Simulation summary

## Cu2InLuTe4 (space group No. 10)
HSE06 results
calculated VBM–CBM gap: 0.6 eV

## AgAlPbS4 (space group C2)
HSE06 results
calculated VBM–CBM gap: 1.1 eV

## plumbous iodide (PbI2), freestanding sheet, -0.5% in-plane biaxial strain
r²SCAN results
calculated VBM–CBM gap: 3.0 eV

## Al2As5B2In (space group No. 5), Cm configuration, 53% heteroatomic pairs
HSE06 results
calculated VBM–CBM gap: 1.0 eV

## Zr2TiS2Se4 (space group P3m1), +2% biaxial strain in the (0001) plane, other dimensions held
HSEsol results
calculated VBM–CBM gap: 0.8 eV

## SnMoS4, sheet
HSE12s results
remark: doubtful: the gap is so narrow that the bands may be crossed or inverted
calculated VBM–CBM gap: 0.1 eV

## Ce2GeIr (space group No. 11)
BEEF-vdW results
calculated VBM–CBM gap: 0.0 eV

## Pt2Ag3 (space group I4/mmm)
PBEsol results
calculated VBM–CBM gap: 0.0 eV